{"formula": "β-N4Si3", "case": "Cr substituting for Si (Cr_Si), charge -2, spin 2, about Cs symmetry, nucleus: N with 2 Si at 1.65 to 1.66 Å and 1 Cr at 1.94 Å, 1.94 Å from the atom with the most spin", "xc": "HSE06 hybrid DFT", "remark": "the sign means little, as η is near 1", "¹⁴N quadrupole coupling constant e²qQ/h [MHz]": 1.39, "asymmetry of the EFG tensor": 0.95}